Calculated properties

Within r2SCAN+rVV10, Ca3In2As4 (Pnnm) is found to have a theoretical smallest valence-to-conduction band separation at the same k-point of 0.66 eV and a theoretical energy gap including spin-orbit interaction of 0.61 eV.
ordered In₀.₇₅Al₁.₂₅O₃ (Ia3̄d) (element: O, temperature: 1500, vacancies: 2) was studied in PET-MAD corrected by r2SCAN, by classical dynamics, where its log10 O self-diffusivity (or upper limit) in MD simulations with a DFT-corrected force field at T = 1500 K and 2% O-site vacancy concentration equals -6.79 cm²/s, its base-10 logarithm of the oxygen ion conductivity (or its upper limit) at 1500 K with 2% vacancies on the oxygen sublattice from molecular dynamics using a DFT-corrected interatomic potential equals -1.02 S/cm and its Arrhenius barrier E_act for O diffusion at a vacancy fraction of 2% on O sites, by MD with a DFT-corrected force field equals 0.73 eV.
Within r2SCAN, against HSE06's band edges, Al at the Ta position in ordered LiTa₀.₁₂₅Nb₀.₈₇₅O₃ (R3) is found to have a donor depth below Ec of 3.52 eV, an energy of the defect's acceptor level (E_VBM = 0) of 1.52 eV, an ionisation energy of the defect's deepest level with respect to the closer band edge of 1.52 eV, a defect-related photoluminescence (PL) peak energy of 1.81 eV and a defect capture barrier Eb (classical) of 0.56 eV.
Ti₅Al₂C₃ MAX phase was studied in DFT-PBEsol, where its density ρ equals 4.24 g/cm3, its decomposition energy (negative if stable) equals 0 meV atom⁻¹ and its density of states at the Fermi energy equals 0.32 per eV per atom.
BiMn₂O₆ (P3̄1m) was studied in DFT-HSE06, where its E_form equals -1.42 eV per atom.
Within r2SCAN+rVV10, GdRhZn (Pnma) is found to have an E_form of -0.70 eV per atom.
monoclinic LaTaO4 (P21/c) was studied in r2SCAN+rVV10, averaged at 300 K, where its average effective mass of holes equals 3.19 mₑ.
Within r2SCAN+rVV10, the (100) Ca₃Zr₂O₇ surface (Cmcm) (remark: about 1.8 eV more on a face of like energy; the crystal distorts in a learned potential) is found to have an E_vac − E_CBM (semilocal DFT) of 0.85 eV and a semilocal ionization energy of 4.90 eV.
ThN (P4/nmm) was studied in DFT-r2SCAN (remark: the magnetic order is undecided), where its highest magnetic moment on any atom equals 0.07 Bohr magnetons, its Js equals 0.14 T and its absolute spin polarisation at the Fermi level equals 12 %.
the (001) HfAs₂ surface (P4/nmm) was studied in RPBE, where its RPBE-calculated hydrogen adsorption energy ΔE_H* equals -0.34 eV, its E_ads of CO (RPBE) equals -0.50 eV and its difference in adsorption energy (H minus CO) calculated with the RPBE functional equals 0.16 eV.
Within DFT-r2SCAN, the (10-11) surface of LaFeTeO6 (P-31c) (remark: may be polar) is found to have a surface energy of 1.17 J m-2.
the (121) ordered HgTe₀.₈S₀.₂ surface (Imm2) was studied in r2SCAN+rVV10, where its surface energy equals 0.31 J m-2.